(001)Si/HfO₂ structure, O atom (bonded to 3 Hf at 2.01 to 2.13 Å; 0.1 Å from the defect's centre; 4.3 Å into the amorphous HfO2 from the interface) at an O vacancy (charge +2; 4.2 Å into the amorphous HfO2 from the interface) in a stack | r²SCAN ΔSCF on HSE06 geometries (remark: atoms' shifts narrowly missed their lab check; one small model of the interface; includes a wider rearrangement of the stack; atoms move off their sites; the defect has rebonded away from its first site; not converged with the cell's size) | EB(O 1s, with defect) − EB(O 1s, same atom without defect) 0.43 eV
pristine (110) facet of W, ordered monolayer of the phosphonic acid C12H27O3P (R-PO(OH)2 → RPO3H* + ½ H2, R = dodecyl), 4.72 × 10¹⁴ molecules/cm², 1 per cell | r²SCAN+rVV10 on rev-vdW-DF2 geometries (remark: this kind of calculation missed its lab check; such changes were mostly too negative) | work function shift ΔΦ on coating -3.23 eV